Within HSE06, GeN8Si2Sn3 (space group R3m) is found to have a calculated maximum gap around the Fermi energy of 2.497 eV and a calculated E_gap (HOMO-LUMO) of 2.497 eV. Within PBEsol, MnFe2Ge (space group F-43m) (remark: without LO-TO splitting) is found to have a top zone-centre optical mode of 269 1/cm.